First-principles data

Calculations on W4Fe2Ge (I4/mmm) with r²SCAN yield a density of 14.98 g/cm3, a ΔE vs. competing phases of 53 meV per atom, a cohesive energy of 6.42 eV per atom and an electronic DOS g(EF) of 0.47 per eV per atom.
Calculations on Zn3VO5 (P21) with r2SCAN+U yield a density of 5.42 g/cm3 and a ΔE vs. competing phases of 69 meV per atom.
With r²SCAN, we obtain for MnFeB (Ima2) a density of 7.12 g/cm3, a ΔE vs. competing phases of 87 meV per atom, a cohesive energy of 4.92 eV per atom and an electronic DOS g(EF) of 0.56 per eV per atom.
With r²SCAN, we obtain for CaPtGa2O5 (Pnma) a density of 6.94 g/cm3, a ΔE vs. competing phases of 66 meV per atom and a cohesive energy of 5.04 eV per atom.
With r2SCAN+U, we obtain for InVO3 (Pbcm) a density of 4.04 g/cm3 and a ΔE vs. competing phases of 310 meV per atom.
Calculations on PtIn2GeS5 (P21/m) (no spin) with r2SCAN+rVV10 yield a density of 5.76 g/cm3 and a cohesive energy of 4.06 eV per atom.
With r²SCAN, we obtain for In4B (C2/m) a density of 6.79 g/cm3, a cohesive energy of 3.10 eV per atom and an electronic DOS g(EF) of 0.36 per eV per atom.
Calculations on K7Mg3Os2Ta2O12F9 (P4/nmm) with r2SCAN+rVV10 yield a density of 5.59 g/cm3 and a cohesive energy of 5.34 eV per atom.
Calculations on Be4SiN4 (Pmma) with r²SCAN yield a density of 3.02 g/cm3, a ΔE vs. competing phases of 41 meV per atom and a cohesive energy of 5.59 eV per atom.
With r2SCAN+rVV10, we obtain for Bi2IrO5(O2) (P1) a density of 9.53 g/cm3, a ΔE vs. competing phases of 144 meV per atom, a cohesive energy of 4.14 eV per atom and an electronic DOS g(EF) of 0.23 per eV per atom.
With r²SCAN, we obtain for InTi4N5 (C2) a density of 5.54 g/cm3, a ΔE vs. competing phases of 40 meV per atom, a cohesive energy of 6.07 eV per atom and an electronic DOS g(EF) of 0.31 per eV per atom.
Calculations on ScFe6Ga6 (Immm) with r²SCAN yield a density of 7.37 g/cm3, a ΔE vs. competing phases of -24 meV per atom, a cohesive energy of 4.05 eV per atom and an electronic DOS g(EF) of 0.40 per eV per atom.
Experiment gives TeO2 (P41212) a density of 5.9 g/cm³ and a cohesive energy of 3.57 eV per atom (heats of formation). With r2SCAN+rVV10, we obtain for alpha-TeO2 (P41212) a density of 6.06 g/cm3 and a cohesive energy of 3.85 eV per atom.
Calculations on SrRu2Si (Cmcm) with r²SCAN yield a density of 6.43 g/cm3, a ΔE vs. competing phases of 82 meV per atom, a cohesive energy of 5.17 eV per atom and an electronic DOS g(EF) of 0.32 per eV per atom.
Calculations on TiTa2VCr5 (R-3m) with r²SCAN yield a density of 9.68 g/cm3, a ΔE vs. competing phases of 53 meV per atom, a cohesive energy of 4.73 eV per atom and an electronic DOS g(EF) of 0.46 per eV per atom.
Calculations on AlSi (P2/c) with r²SCAN yield a density of 2.48 g/cm3, a ΔE vs. competing phases of 88 meV per atom, a cohesive energy of 4.04 eV per atom and an electronic DOS g(EF) of 0.24 per eV per atom.
With r²SCAN, we obtain for CdZn4O5 (Pmn21) a density of 6.20 g/cm3, a ΔE vs. competing phases of 15 meV per atom and a cohesive energy of 3.66 eV per atom.
With r²SCAN, we obtain for MnGeSi2N5 (C2/m) a density of 4.20 g/cm3, a ΔE vs. competing phases of 147 meV per atom and a cohesive energy of 5.19 eV per atom.
Calculations on Ba3ScInN4 (P-1) with r²SCAN yield a density of 4.75 g/cm3, a ΔE vs. competing phases of 110 meV per atom, a cohesive energy of 4.41 eV per atom and an electronic DOS g(EF) of 0.24 per eV per atom.
With r²SCAN, we obtain for PbHgO3 (R-3) a density of 10.43 g/cm3, a ΔE vs. competing phases of 37 meV per atom, a cohesive energy of 3.06 eV per atom and an electronic DOS g(EF) of 0.05 per eV per atom.
With r2SCAN+U, we obtain for Cs2NiCoO4 (C2) a density of 5.13 g/cm3 and a ΔE vs. competing phases of 107 meV per atom.
Calculations on CaSn2Se4F2 (C2/m) with r²SCAN yield a density of 4.31 g/cm3, a ΔE vs. competing phases of 251 meV per atom and a cohesive energy of 3.72 eV per atom.
With r2SCAN+rVV10, we obtain for Co2FeRuS5 (Pca21) a density of 4.77 g/cm3, a ΔE vs. competing phases of 150 meV per atom and a cohesive energy of 4.55 eV per atom.
Calculations on Zr2Ge3 (Immm) with r²SCAN yield a density of 7.07 g/cm3, a ΔE vs. competing phases of 67 meV per atom, a cohesive energy of 5.26 eV per atom and an electronic DOS g(EF) of 0.16 per eV per atom.
With r²SCAN, we obtain for Fe3Co4 (R3) a density of 8.51 g/cm3, a ΔE vs. competing phases of 208 meV per atom, a cohesive energy of 4.68 eV per atom and an electronic DOS g(EF) of 0.76 per eV per atom.
With r²SCAN, we obtain for VPdAu (C2/m) a density of 12.71 g/cm3, a cohesive energy of 4.31 eV per atom and an electronic DOS g(EF) of 0.331 per eV per atom.
With r2SCAN+U, we obtain for MgAl4V3B4O16 (Pm) a density of 3.87 g/cm3 and a ΔE vs. competing phases of 8 meV per atom.
With r²SCAN, we obtain for Sr3HfO5 (P-1) a density of 6.06 g/cm3, a ΔE vs. competing phases of 53 meV per atom and a cohesive energy of 6.18 eV per atom.
When MgPo (NiAs type, P63/mmc) is measured, the density is 6.7 g/cm³ (calculated from lattice parameters). With r2SCAN+rVV10, we obtain for MgPo (F-43m) a density of 5.33 g/cm3, a ΔE vs. competing phases of -367 meV per atom and a cohesive energy of 2.86 eV per atom.
With r²SCAN, we obtain for Ca2Fe2TaN5 (Cmc21) a density of 5.32 g/cm3, a ΔE vs. competing phases of 41 meV per atom and a cohesive energy of 5.45 eV per atom.
Calculations on LaScC2 (P2/m) with r2SCAN+rVV10 yield a density of 4.70 g/cm3, a ΔE vs. competing phases of 194 meV per atom, a cohesive energy of 6.24 eV per atom and an electronic DOS g(EF) of 0.04 per eV per atom.
With r²SCAN, we obtain for Mn4AsPo3 (P-6m2) a density of 7.89 g/cm3, a ΔE vs. competing phases of 86 meV per atom, a cohesive energy of 3.03 eV per atom and an electronic DOS g(EF) of 0.37 per eV per atom.